Calculated properties

crystal; system; theory; remark; log10 k_fwd (k_fwd in s⁻¹, adsorbed reactant) at 400 °C
amorphous SiO2 with 4.1 OH per nm²; "reaction [C7H17NO2Si]H* + MoCl5 → [C7H17NO2Si]MoCl4* + HCl at a full inhibitor layer of (3-aminopropyl)triethoxysilane (bound by APTES + H* → SiC7H18NO2* + C2H6O; 1.4 per nm²), less one molecule per cell,, 1.45 nm² cell, gas at 10 Pa"; transition-state theory on optB88-vdW//r2SCAN+rVV10; "not checked against measurements; an unconfirmed saddle; one patch of a glass that a learned potential made; the slab has a lower form; with estimated vibrations"; 2.0